Task: estimate the RPBE//r2SCAN+rVV10 result for the reaction N-HfCl2(NH2)* + NH3 → N-HfCl(NH2)2* + HCl (co-reactant's ligand exchange; following N-H* + HfCl4 → N-HfCl3* + HCl and then N-HfCl3* + NH3 → N-HfCl2(NH2)* + HCl; the grafted Hf is bonded to one N and three NH2 of the surface) on β-Si3N4 (0001) surface with NH2 and NH densities of 6.0 and 6.0 nm⁻², respectively (1.50 nm² surface cell) (remark: not checked against measurements).
Answer: E_ads before reaction (negative = bound) -0.21 eV, reaction energy from separated reactants to separated products 1.26 eV, product-complex energy relative to the separated reactants (products adsorbed, not yet desorbed) -0.07 eV and ΔE_des of the gaseous product 1.32 eV

Task: estimate the HSE06-D3(BJ)//r2SCAN+rVV10 result for the etch step (*Si)SiH3 + H2O(g) → *SiH + SiH3(OH)(g) (H2O breaking the last Si-Si back bond) on Si(111):H with one H per top Si (1.15 nm² surface cell) (remark: not checked against measurements).
Answer: E_ads before reaction (negative = bound) -0.14 eV, reaction energy from the separated reactants to the separated products -0.25 eV, final-state energy before desorption, relative to the separated reactants -0.51 eV and energy change on desorption of the gaseous product 0.26 eV

Task: estimate the r2SCAN+rVV10 result for the reaction SiH4(g) → SiH3* + H* (dissociative adsorption) at two neighbouring rebonded atoms at a step's foot (bare Ge and bare Ge) on otherwise H-saturated Si(001)(2×1) containing rebonded SB steps (4.73 nm² surface cell) (remark: not checked against measurements).
Answer: E_ads before reaction (negative = bound) -0.27 eV and reaction energy from separated reactants to product -1.97 eV

Task: estimate the RPBE//r2SCAN+rVV10 result for the reaction GeH4(g) → GeH3* + H* (dissociative adsorption) at the two atoms of one dimer (bare Si and bare Si) on uncovered Si0.25Ge0.75(001) growth surface with 2×1 surface symmetry (2.51 nm² surface cell) (remark: not checked against measurements; one random arrangement of the alloy).
Answer: E_ads before reaction (negative = bound) 0.03 eV and reaction energy from separated reactants to product -1.71 eV